Calculated properties

The Bi(Se) defect in MoW3Se8 in P-6m2, no. 187 was studied in r2SCAN+rVV10, against HSE06's band edges, where its defect's acceptor level, above the valence-band top equals 0.20 eV, its defect's deepest level, from the nearer band edge equals 0.20 eV, its peak of the defect's emission equals 1.16 eV and its defect's classical barrier to capture equals 5.07 eV.
Within r2SCAN+rVV10, B3 magnesium selenide is found to have a mean electron effective mass of 0.22 electron masses.
Within DFT (PBEsol), the (11-20) surface of AlSiCN in P3m1 is found to have a surface energy of 2.59 J/m².
Within RPBE, a (102)-oriented surface of Pt3Sc2Sr in Pnma, no. 62 is found to have an adsorption energy of H by RPBE of -0.53 eV.
ScAsS in P4/nmm, no. 129 was studied in r2SCAN+rVV10, where its volume equals 18.0 Å³ per atom.
Within HSE06, as a correction to r2SCAN+rVV10, a (001)-oriented surface of Ruddlesden–Popper Zr2Ba3O7 is found to have an ionisation energy by HSE06 of 4.72 eV and an electron affinity by HSE06 at the most stable face of 0.01 eV.
RhHg7Ag16Ge8S32 in P1, no. 1 was studied in r2SCAN meta-GGA, where its volume equals 23.0 Å³ per atom.
Within r2SCAN meta-GGA, AuRe8Ce8Ca7H48 in R3m, no. 160 is found to have a volume of 10.9 Å³ per atom.